Simulation summary

GeSi3 in C2/m, neutral Si vacancy (next to 2 Ge and 2 Si), 32-atom cell by DFT (PBE) => calculated energy of the lowest unoccupied state relative to the highest occupied state 0.000 eV
Mo2W2SSe7 in P3m1, no. 156, neutral antisite selenium on the tungsten sublattice (next to 6 Se), 36 atoms per supercell by DFT (PBE) => calculated energy of the lowest unoccupied state relative to the highest occupied state 0.000 eV
S in P3_121, no. 152, substitutional bismuth, site fraction 1/27 by HSE06@PBE => calculated energy of the lowest unoccupied state relative to the highest occupied state 1.564 eV, total magnetization of the cell 1 μ_B, largest single-site spin moment (m_max) 0.275 μ_B
HfSi3O8 in P2/m, N substituting for O (site 2 of 4), 12.5% N by HSE06 hybrid DFT => calculated energy of the lowest unoccupied state relative to the highest occupied state 1.000 eV, total magnetization of the cell 1 μ_B, largest single-site spin moment (m_max) 0.544 μ_B
SnGe15 in P3m1, no. 156, antimony at the germanium position (site 5 of 15), site fraction 1/45 by GFN1-xTB (tight binding) => calculated energy of the lowest unoccupied state relative to the highest occupied state 0.000 eV
Sb4Se3Te3 in P-1, no. 2, neutral antisite selenium on the tellurium sublattice (6-fold site), 30 atoms per supercell by HSE06@PBE (remark: doubtful: the step to a band edge, which was taken from another method's bands, may not hold here) => calculated energy of the lowest unoccupied state relative to the highest occupied state 0.000 eV
Sn2GeSSe5 in P1, no. 1, neutral copper interstitial, 36 atoms per supercell by DFT-LDA => calculated energy of the lowest unoccupied state relative to the highest occupied state 0.000 eV
graphite (C) in P6_3/mmc, no. 194, +3% biaxial strain in the (0001) plane by HSE03 => calculated energy of the lowest unoccupied state relative to the highest occupied state 0.000 eV
In4Te2SeS in P3m1, no. 156, phosphorus at the selenium position, site fraction 1/4 by optB86b-vdW (remark: doubtful: the moment doesn't fit the electron count, so bands are partly filled on this k-mesh) => calculated energy of the lowest unoccupied state relative to the highest occupied state 0.000 eV
Ga4SbAs3 in P-43m, no. 215, neutral gallium vacancy, 32 atoms per supercell by DFT-LDA => calculated energy of the lowest unoccupied state relative to the highest occupied state 0.000 eV
AlCuSi2N4 in I-4, no. 82, indium at the aluminum position, site fraction 1/4 by DFT (PBE) => calculated energy of the lowest unoccupied state relative to the highest occupied state 1.581 eV
α-InCuSe2, tellurium at the selenium position, site fraction 1/16 by DFT (PBEsol) => calculated energy of the lowest unoccupied state relative to the highest occupied state 0.000 eV
cubic InAs in F-43m, no. 216, neutral arsenic interstitial, 32 atoms per supercell by HSE03 (remark: doubtful: the moment doesn't fit the electron count, so bands are partly filled on this k-mesh) => calculated energy of the lowest unoccupied state relative to the highest occupied state 0.000 eV, total magnetization of the cell 0.789 μ_B, largest single-site spin moment (m_max) 0.128 μ_B
Ga5In3As8 in Amm2, no. 38, neutral gallium vacancy (site 3 of 3), 32 atoms per supercell by DFT-LDA => calculated energy of the lowest unoccupied state relative to the highest occupied state 0.000 eV
WMoSe4 in P-6m2, N substituting for Se (next to 3 Mo), 1 in 16 by r2SCAN+rVV10 (remark: doubtful: the moment doesn't fit the electron count, so bands are partly filled on this k-mesh) => calculated energy of the lowest unoccupied state relative to the highest occupied state 0.000 eV
AgCaP in P-62m, no. 189, neutral phosphorus vacancy (next to 6 Ag and 3 Ca), 27 atoms per supercell by DFT (PBEsol) => calculated energy of the lowest unoccupied state relative to the highest occupied state 0.000 eV
Zn2PBr in P3m1, no. 156, arsenic at the phosphorus position, site fraction 1/9 by DFT (PBE) => calculated energy of the lowest unoccupied state relative to the highest occupied state 0.028 eV
In4PAsSb2 in R3m, no. 160 by r2SCAN meta-GGA => calculated energy of the lowest unoccupied state relative to the highest occupied state 0.000 eV
HgMgSeTe in R3m, no. 160, iodine at the tellurium position (next to 3 Hg and 1 Mg), site fraction 1/8 by PBE+D3 => calculated energy of the lowest unoccupied state relative to the highest occupied state 0.000 eV
In2Cu2SeS3 in C2, no. 5 by DFT (PBEsol) => calculated energy of the lowest unoccupied state relative to the highest occupied state 0.022 eV
SiO2 in I4/mcm, neutral Si interstitial, 24-atom cell by r2SCAN+rVV10 => calculated energy of the lowest unoccupied state relative to the highest occupied state 2.507 eV
SnGeSTe in R3m, no. 160, selenium at the tellurium position, site fraction 1/7 by DFT (PBEsol) => calculated energy of the lowest unoccupied state relative to the highest occupied state 0.180 eV
In3GaSe4 in P3m1, P substituting for Se (site 1 of 4), 1 in 16 by DFT-LDA => calculated energy of the lowest unoccupied state relative to the highest occupied state 0.000 eV
WMoS3Te in P3m1, neutral Mo-on-S antisite (site 3 of 3), 24-atom cell by DFT-LDA => calculated energy of the lowest unoccupied state relative to the highest occupied state 0.000 eV
PtCs2Cl6 in Fm-3m, no. 225, tellurium at the chlorine position, site fraction 1/24 by r2SCAN0 => calculated energy of the lowest unoccupied state relative to the highest occupied state 2.061 eV, total magnetization of the cell 1 μ_B, largest single-site spin moment (m_max) 0.540 μ_B
Au2P3 in C2/m, no. 12, palladium at the gold position (2-fold site), site fraction 1/12 by AM05 => calculated energy of the lowest unoccupied state relative to the highest occupied state 0.000 eV
AlGa3In2Sb6 in P3m1, no. 156 by PBEsol+D3 => calculated energy of the lowest unoccupied state relative to the highest occupied state 0.000 eV
In2AsSb in P3m1, no. 156, neutral antimony interstitial, 36 atoms per supercell by HSE06 hybrid DFT => calculated energy of the lowest unoccupied state relative to the highest occupied state 0.105 eV, largest single-site spin moment (m_max) 0.162 μ_B
MnPS3, 2D form by DFT (PBE) => calculated energy of the lowest unoccupied state relative to the highest occupied state 0.111 eV, calculated width of the largest electronic gap close to E_F 0.243 eV
Sn3S4Se2 in P-3m1, no. 164, niobium at the tin position (next to 6 S), site fraction 1/12 by PBE+D3(BJ) => calculated energy of the lowest unoccupied state relative to the highest occupied state 0.000 eV
tetragonal YOCl in P4/nmm, no. 129, neutral hydrogen interstitial, 24 atoms per supercell by DFT-LDA => calculated energy of the lowest unoccupied state relative to the highest occupied state 0.000 eV
Sb2Se2Te, Bi substituting for Te in a sheet, 1 in 7 by HSE06 hybrid DFT (remark: doubtful: the k-points may have missed a band edge, or a crossing of bands) => calculated energy of the lowest unoccupied state relative to the highest occupied state 0.191 eV